Q: What does r2SCAN+rVV10 give for a freestanding (011)-oriented HfO2 thin film 8 cation layers thick, cut from the ferroelectric orthorhombic Pca2_1 phase (polar c axis, 1 NH substituting for O per face in a 37 Å² surface cell) (remark: not checked against measurements; it may have no barrier to the lower form; sensitive to the arrangement of H; only metastable)?
A: The E_vac(P+ face) − E_vac(P− face) is -1.29 eV.